r2SCAN meta-GGA run on B2 Co3 Zr1(01-12) surface (R-3m, no. 166), a half layer of Co termination above ZrCoB2 and, on the other side, a half layer of Co termination above Zr finished: average surface formation energy = 3.14 J/m², tensile surface stress averaged over both faces and all in-plane directions = 3.1 N/m
r2SCAN meta-GGA run on manganese(110) surface (I-43m, no. 217), 2 Mn termination above 2 Mn and Mn finished: sphere-integrated magnetic moment of the topmost manganese atoms = 3.91 μ_B
r²SCAN with HSE06 band edges run on orthorhombic magnesium germanium nitride, N(Ge) defect finished: 0–0 transition energy for electron capture starting from charge state +1 = 2.32 eV, reorganization energy for electron capture by the q = +1 defect = 2.40 eV, mean phonon energy Eph for capture of an electron by the +1 charge state = 33 meV, S (Huang–Rhys, lower bound) for e⁻ capture at q = +1 = 73.7, classical activation energy for non-radiative electron capture by a centre of charge +1 = 0.00 eV
r2SCAN meta-GGA run on Ca3 Ga2 N4(101) surface (C2/c, no. 15), Ga termination above N finished: surface energy per unit area = 1.05 J/m²